First-principles data

PBE0-D3(BJ) run on gas-phase reaction Si(NHiPr)(OMe)3 → Si(OMe)3 + NHiPr (remark: not checked against measurements) finished: bond dissociation enthalpy at 298 K = 438.8 kJ/mol, entropy of reaction at 298 K and 1 bar = 200 J/(mol K)